Simulation summary

GGA-PBEsol gives interstitial N in a stack of monoclinic ZrO2(010) sandwiched between TiN(001) electrodes (2.0 Å from the outermost atomic plane of the electrode at interface 1, 9.2×10¹³ cm⁻²) (remark: one site in one model; the defect moves or rebonds away from this site; the oxide holds a little charge at the Fermi level; only its sign was checked against measurements) a Δφ_bn (positive if EWF rises) of 0.33 eV.